Formula, Space group, Functional, Unit-cell edge length a [Å], Unit-cell parameter b [Å], Cell length c [Å]
EuGe6C8, Imm2, PBE+U, 7.222, 10.54, 5.579